hydroxylated monoclinic HfO2(-111), with 2.3 terminal OH and 2.3 bridging OH per nm², reaction O-H* + Fe(iPr-amd)2 → O-Fe(iPr-amd)* + HiPr-amd (first ligand exchange; iPr-amd = N,N'-diisopropylacetamidinato), 1.31 nm² cell; transition-state theory on r²SCAN+rVV10 (remark: this method missed its lab check on barriers; crowded by its periodic images; the products lie above the transition state); log10(k/s⁻¹) from the adsorbed state at 100 °C: 7.3; log10(k/s⁻¹) from the adsorbed state at 200 °C: 8.5; log10(k/s⁻¹) from the adsorbed state at 300 °C: 9.3; log10(k/s⁻¹) from the adsorbed state at 400 °C: 9.9
amorphous In-Ga oxide (In:Ga = 1:5), O atom (bonded to 3 Ga; 3.46 Å from the defect) at an O vacancy (charge +2; the missing O was bonded to 3 Ga; nearest metals Ga at 1.9 Å, Ga at 2.2 Å, Ga at 2.8 Å, Ga at 3.0 Å and Ga at 3.3 Å); HSE06 on r²SCAN geometries (remark: such values missed their lab check; a learned potential made the glass; includes a lasting rearrangement of the glass); ¹⁷O quadrupolar coupling constant C_Q: 6.05 MHz
monoclinic (P21/c) Hf0.5Zr0.5O2 with Y on 3.12% of the cation sites and F on 1.56% of the anion sites, stress-free, one quasi-random Zr16Hf15YO63F cell; DFT (PBEsol) (remark: not checked against measurements); direction-averaged optical permittivity: 5.07
β-Si3N4(0001) (NH2: 6.0 nm⁻², NH: 6.0 nm⁻²), band of the bend of NH bonded to Hf and Si (one mode per cell) at the reacting site before the step N-Hf(NH2)(NEtMe)2* + NH3 → N-Hf(NH2)2(NEtMe)* + HNEtMe (earlier: Hf(NEtMe)4 binds at N-H and loses NEtMe as HNEtMe, then NH3 replaces the grafted group's NEtMe with NH2, releasing HNEtMe), cell area 1.5 nm²; DFT (PBEsol) (remark: not checked against measurements); IR intensity per cell with the field normal to the surface: 110 km/mol
gallium(III) phosphide [F-43m, No. 216], As on Ga's site at the Ga core of the perfect 60° dislocation, Burgers vector 1/2⟨110⟩, line along ⟨110⟩, glide plane (111), core structure: glide set, with a 5/7 ring and a single period, one defect per 15.4 Å of line; DFT (r2SCAN) (remark: this method missed its lab check in Si); segregation energy to the dislocation with E_F at VBM + 0.22 eV, sign chosen so that positive means attraction: 2.02 eV; segregation energy to the dislocation with E_F at VBM + 1.11 eV, sign chosen so that positive means attraction: 2.87 eV
yttrium aluminum garnet (Y3Al5O12), palladium interstitial (Pd_i); G₀W₀@r²SCAN + r²SCAN relaxation energies (remark: a lower state may be missing; less sure for a partly filled d or f shell; an unsure finite-size correction; the carriers may be the host's own; a charge may not be stable; the host's gap may be too narrow; not converged with the cell's size; not checked against measurements); charge-state transition level (+4/+3) referenced to the VBM: 0.94 eV
a-In–Ga–Zn–O with cation ratio In:Ga:Zn = 1:3:2, O atom (bonded to 2 In and 1 Ga; 2.58 Å from the defect) at an O vacancy holding one H (charge -1; as H on metal; the missing O was bonded to 2 Ga and 1 Zn; nearest metals Ga at 1.6 Å, Zn at 1.7 Å, Ga at 1.9 Å, Ga at 2.9 Å and Zn at 3.4 Å); HSE06 on r²SCAN geometries (remark: such values missed their lab check; a learned potential made the glass; it may ionize in a larger cell; metals trap two of the electrons, and in HSE06 such forms are almost never as stable as charge +1); ¹⁷O quadrupolar coupling constant C_Q: 4.43 MHz
reaction Pt(CH3)3(Cp)* → Pt(cyclo[CCHCHCHCH])(CH3)3* + H* on Si-terminated PtSi(011) (axes b < a < c) precovered with 5.7 I per nm², surface cell area 1.58 nm²; optB88-vdW//rev-vdW-DF2 (remark: the same calculation in rev-vdW-DF2 missed its lab check on clean surfaces' barriers; the layer rearranges into a higher form than its reference, and a lower one may exist; it binds differently on the clean surface); coverage-induced shift of the transition-state energy from its clean-surface value, both relative to the gas phase: 1.54 eV
gaseous Ru(acac)3, name: tris(acetylacetonato)ruthenium; G0W0@ωB97X-D3(BJ)//ωB97X-D3(BJ) (remark: not checked against measurements); binding energy of occupied level 13 counted down from the HOMO, degenerate levels counted once: 10.8 eV; binding energy of occupied level 14 counted down from the HOMO, degenerate levels counted once: 11.1 eV; binding energy of occupied level 15 counted down from the HOMO, degenerate levels counted once: 12.0 eV; binding energy of occupied level 16 counted down from the HOMO, degenerate levels counted once: 12.5 eV; binding energy of occupied level 17 counted down from the HOMO, degenerate levels counted once: 12.7 eV; binding energy of occupied level 18 counted down from the HOMO, degenerate levels counted once: 12.8 eV
single Hf atom adsorbed at a close-packed step of Mo(110); transition-state theory on PBEsol with r²SCAN+rVV10's prefactor (remark: the same calculation in r2SCAN+rVV10 missed its lab check on barriers); rate constant k(25 °C) per path for terrace hops: 1.3e+06 s⁻¹; rate constant k(100 °C) per path for terrace hops: 2.1e+07 s⁻¹; rate constant k(250 °C) per path for terrace hops: 4.9e+08 s⁻¹; rate constant k(400 °C) per path for terrace hops: 2.8e+09 s⁻¹
(0001)-oriented wurtzite-phase ZnO, surface-hydroxylated to 5.6 bridging OH groups/nm², Ga atom (in CH3Ga; bonded to C, and to 3 O of the surface) of the adsorbed product of the step O-H* + O-GaMe2* → (O)2GaMe* + CH4 (earlier: GaMe3 binds at O-H and loses Me as CH4), at a coverage of 0.92/nm²; PBEsol ΔSCF on r²SCAN+rVV10 geometries (remark: not checked against measurements; the slab has an unscreened polarization field; the product may have lower forms); Ga 2p3/2 core-level shift with respect to Ga bound to 3 C in gaseous Ga(CH3)3: -3.22 eV
bare W(110) substrate, ordered monolayer of the sulfonic acid C18H38O3S (R-SO3H → RSO3* + ½ H2, R = octadecyl); r²SCAN+rVV10 on rev-vdW-DF2 geometries (remark: this kind of calculation missed its lab check); most favourable monolayer density in terms of energy per molecule (of 3.54, 4.04 and 4.72): 4.72 molecules/nm²